DFT results

DFT (PBEsol) run on Ni5B2 (No. 15), (100)-oriented surface, no spin finished: E_surf = 2.91 J m-2
DFT (r2SCAN) run on LaCuS2 (No. 14), (001)-oriented surface finished: E_surf = 0.61 J m-2